Within PET-OMat-S (machine-learned potential), the (100) facet of monoclinic Ni2Cu5 (space group C2/m) (4.1 Å thin film) is found to have a surface energy γ of 1.87 J/m2.